First-principles data

| Formula | Symmetry | Case | Method | Calculated E_gap [eV] |
|---|---|---|---|---|
| hexagonal Al1 Be1 | P-6m2, no. 187 | under an applied pressure of 4 GPa | rev-vdW-DF2 | 0.00 |
| Hf1 S6 Zr2 | - | atomically thin sheet, εyy = +3%, other strain components zero, y in-plane and ⊥ shortest lattice vector | DFT-LDA | 1.06 |